Simulation summary

* ZrSSe, isolated sheet: optB88-vdW (remark: doubtful) E_vac − E_VBM 6.06 eV
* YSnSbS4, isolated sheet, on the lattice of ScSnSbS4: GGA-PBEsol (remark: doubtful) E_vac − E_VBM 5.30 eV
* hafnium(IV) sulfide, isolated sheet: GGA-PBEsol E_vac − E_VBM 6.31 eV
* moly disulfide, isolated sheet, +1% uniaxial strain along a shortest lattice vector: PBE+SOC E_vac − E_VBM 5.91 eV